Simulation summary

Si2N2O (space group Cmc21), vacancy of O next to interstitial H by HSE06 hybrid DFT (remark: the host may rearrange around v_O–H_i(-3); at or just beyond a band edge in HSE06) => (-2/-3) CTL above the VBM 6.90 eV, (-2/-3) CTL below the CBM -0.29 eV
rhombohedral Cd4SeS3 (space group R3m), H_i defect by DD-RSH-CAM => (+1/0) CTL above the VBM 2.20 eV, (+1/0) CTL below the CBM 0.02 eV, (0/-1) CTL above the VBM 2.21 eV, (0/-1) CTL below the CBM 0.02 eV
HfAs8O18 (space group C2/c), interstitial H by HSE06 hybrid DFT => (+1/-1) CTL above the VBM 3.03 eV, (+1/-1) CTL below the CBM 2.12 eV
triclinic InGa3O6 (space group P-1), V_O defect, site 2i at 0.24 0.32 0.4 by r2SCAN with HSE06 band edges (remark: further charges may be stable) => (+2/0) CTL above the VBM 2.60 eV, (+2/0) CTL below the CBM 1.16 eV
rhombohedral CdInAsS (space group R3m), O_As defect by HSE06 hybrid DFT => (+1/0) CTL above the VBM 0.91 eV, (+1/0) CTL below the CBM 0.00 eV
orthorhombic Ba5Si2N6 (space group P212121), Si_N defect, site 4a at 0.14 0.56 0.56 by HSE06 hybrid DFT (remark: further charges may be stable) => (+3/+2) CTL above the VBM 0.62 eV, (+3/+2) CTL below the CBM 1.86 eV, (+2/+1) CTL above the VBM 0.99 eV, (+2/+1) CTL below the CBM 1.48 eV, (+1/-1) CTL above the VBM 1.43 eV, (+1/-1) CTL below the CBM 1.05 eV
zincblende SiGe, B_Si–H_i center, an ordered alloy by r2SCAN meta-GGA (remark: B_Si–H_i(0) can rearrange into a lower defect; B_Si–H_i(-2) can rearrange into a lower defect; at or just beyond a band edge in HSE06) => (0/-2) CTL above the VBM 0.89 eV
tetragonal Ca2ZnN2 (space group I4/mmm), C_N defect by HSE06 hybrid DFT => (+1/0) CTL above the VBM 0.38 eV, (+1/0) CTL below the CBM 1.27 eV, (0/-1) CTL above the VBM 0.97 eV, (0/-1) CTL below the CBM 0.68 eV
orthorhombic RhGeTe (space group Pbca), V_Rh defect by r2SCAN with HSE06 band edges => (+1/0) CTL above the VBM 0.38 eV, (+1/0) CTL below the CBM 0.28 eV
polar orthorhombic ZrO2, Mg_Zr defect by r2SCAN with HSE06 band edges (remark: further charges may be stable) => (0/-2) CTL above the VBM 1.29 eV, (0/-2) CTL below the CBM 4.21 eV
LiTa3O8 (space group C2/c), C on O's site, site 8f at 0.12 0.2 0.6 by r2SCAN with HSE06 band edges (remark: further charges may be stable) => (+4/+2) CTL above the VBM 2.84 eV, (+4/+2) CTL below the CBM 2.10 eV, (+2/-2) CTL above the VBM 3.13 eV, (+2/-2) CTL below the CBM 1.81 eV
rhombohedral B6O (space group R-3m), H_i defect by HSE06 hybrid DFT => (+1/0) CTL above the VBM 2.70 eV, (+1/0) CTL below the CBM 0.11 eV
HgGa4As4Se (space group R3m), interstitial H by r2SCAN+rVV10 with HSE06 band edges (remark: further charges may be stable) => (+1/-1) CTL above the VBM 0.89 eV, (+1/-1) CTL below the CBM 0.10 eV
monoclinic HfO2 (space group P21/c), Lu on Hf's site next to Nb on Hf's site by PBE0 => (+1/0) CTL above the VBM 0.66 eV, (0/-1) CTL above the VBM 4.40 eV, (-1/-2) CTL above the VBM 5.15 eV
moganite (SiO2), V_O defect, site 8f at 0.21 0.43 0.69 by HSE06 hybrid DFT (remark: further charges may be stable) => (+2/0) CTL above the VBM 2.52 eV, (+2/0) CTL below the CBM 5.26 eV
tetragonal HgZnSe2 (space group I-42d), F_Se defect by HSE06 hybrid DFT => (+1/0) CTL above the VBM 1.00 eV, (+1/0) CTL below the CBM 0.00 eV
hexagonal BN, Al_i defect by DD-RSH-CAM => (-1/-2) CTL above the VBM 6.13 eV, (-1/-2) CTL below the CBM 0.61 eV
monoclinic TlSbP2Se6 (space group P21), V_Se defect, site 2a at 0.09 0.7 0.23 by DD-RSH-CAM (remark: further charges may be stable) => (+2/0) CTL above the VBM 0.34 eV, (+2/0) CTL below the CBM 1.83 eV
trigonal Mg2ZnP2 (space group P3m1), H_i defect by r2SCAN with HSE06 band edges => (+1/-1) CTL above the VBM 1.10 eV, (+1/-1) CTL below the CBM 0.55 eV
monoclinic NdCuS2 (space group P21/c), V_Nd defect by r2SCAN with HSE06 band edges (remark: 4f levels left out) => (+1/-1) CTL above the VBM 0.17 eV, (+1/-1) CTL below the CBM 1.89 eV, (-1/-3) CTL above the VBM 0.61 eV, (-1/-3) CTL below the CBM 1.45 eV
α-Al2O3, C_Al–La_Al center by HSE06 hybrid DFT => (-1/-2) CTL above the VBM 5.81 eV, (-1/-2) CTL below the CBM 2.30 eV
cubic MgCd3S4 (space group P-43m), Cd_i defect by r2SCAN+rVV10 with HSE06 band edges (remark: further charges may be stable) => (+2/0) CTL above the VBM 2.36 eV, (+2/0) CTL below the CBM 0.34 eV
Ba3ZnPtO6 (space group R-3c), Ba vacancy by r2SCAN with HSE06 band edges (remark: further charges may be stable) => (-1/-2) CTL above the VBM 0.88 eV, (-1/-2) CTL below the CBM 3.44 eV
beta-Si3N4 (space group P63/m), C_Si–O_N center by PBE0 (remark: some electrons of C_Si–O_N(-3) may be the host's own; C_Si–O_N(-7) can rearrange into a lower defect; the host may rearrange around C_Si–O_N(-7); C_Si–O_N(-7) may not be converged; some electrons of C_Si–O_N(-7) may be the host's own) => (-3/-7) CTL above the VBM 5.94 eV
C11H16Cl3N5Pd (space group P-1), Se on Cl's site, site 2i at 0.05 0.89 0.79 by r2SCAN+rVV10 with HSE06 band edges => (+1/0) CTL above the VBM 0.38 eV, (+1/0) CTL below the CBM 3.48 eV, (0/-1) CTL above the VBM 2.21 eV, (0/-1) CTL below the CBM 1.66 eV
orthorhombic Cd2SiAs4 (space group Pnma), Ge_As defect, site 4c at 0.11 0.25 0.43 by r2SCAN with HSE06 band edges => (0/-1) CTL above the VBM 0.02 eV, (0/-1) CTL below the CBM 0.75 eV
tetragonal AgCd2InS4 (space group I-42m), V_S defect by DD-RSH-CAM => (+2/0) CTL above the VBM 1.13 eV, (+2/0) CTL below the CBM 1.16 eV
rutile GeO2 (space group P42/mnm), V_O–V_O center by r2SCAN meta-GGA (remark: v_O–v_O(+4) may not be converged) => (+4/+2) CTL above the VBM 0.34 eV
wolframite-type ScTaO4, Ta_i defect by DD-RSH-CAM (remark: further charges may be stable) => (+1/0) CTL above the VBM 5.41 eV, (+1/0) CTL below the CBM 1.67 eV, (0/-1) CTL above the VBM 5.65 eV, (0/-1) CTL below the CBM 1.42 eV, (-1/-2) CTL above the VBM 5.94 eV, (-1/-2) CTL below the CBM 1.14 eV
tetragonal SnO, Na_Sn–H_i center by r2SCAN meta-GGA (remark: at or just beyond a band edge in HSE06) => (0/-2) CTL above the VBM 0.36 eV
CuPt-ordered InGaP2 (space group R3m), Mg on Ga's site by HSE06 hybrid DFT => (0/-1) CTL above the VBM 0.04 eV, (0/-1) CTL below the CBM 1.45 eV
α-Zn2V2O7 (space group C2/c), Si on V's site by HSE06 hybrid DFT => (0/-1) CTL above the VBM 1.03 eV, (0/-1) CTL below the CBM 3.01 eV